Computed values

Task: estimate the r2SCAN+U+rVV10 result for V2TiO7 (Pa-3, no. 205).
Answer: bulk modulus B0 58 GPa

Task: estimate the revTPSS result for Pt2ZnGa2Ge (Pnma).
Answer: E_form -0.43 eV atom⁻¹

Task: estimate the TASK result for AlGeS (R-3m, no. 166).
Answer: calculated offset of the lowest direct gap above the band gap from the TASK meta-GGA 0.80 eV

Q: What does r2SCAN give for a (130) slab of Ir5Fe (Cmmm, no. 65)?
A: The γ_surf is 2.89 J m⁻².

Task: estimate the r2SCAN+U result for Nb2NiO6 (P42/mnm, no. 136).
Answer: calculated minimum direct energy gap 2.69 eV and calculated band-gap energy (incl. SOC) 2.63 eV
As measured, Nb2NiO6 (columbite-type orthorhombic, Pbcn) has a band gap of 2.2 eV.

Q: What does r2SCAN give for TaAu2CuTe4 (P-42m, no. 111) (temperature: 600, carriers: electrons, doping: 19)?
A: The longitudinal modulus CL as entered in AMSET is 57 GPa.

Task: estimate the r2SCAN result for Bi4AgBa3O12 (Im-3, no. 204).
Answer: magnetic moment 0.00 μB/atom

Q: What does Boltzmann equation in PET-MAD, on a structure that the potential relaxed and DFT didn't give for W6HfO14 (P3, no. 143) (temperature: 300, grain: 50)?
A: The mean phonon thermal conductivity κph at 300 K from the Peierls-Boltzmann equation with a learned interatomic potential is 17.10 W/(m·K), the maximum directional lattice thermal conductivity κ_lat at T = 300 K (BTE with MLIP force constants) is 17.71 W/(m·K), the smallest principal value of the MLIP-based BTE lattice thermal conductivity tensor at 300 K is 15.88 W/(m·K), the highest-to-lowest directional ratio of lattice thermal conductivity κl at 300 K obtained by solving the BTE with a machine learning potential (MLP) is 1.11, the κL,avg (300 K, isotopically pure, BTE, MLIP) is 17.22 W/(m·K) and the mean frequency-normalised phonon linewidth at 300 K from MLIP-based Boltzmann transport is 0.74 %.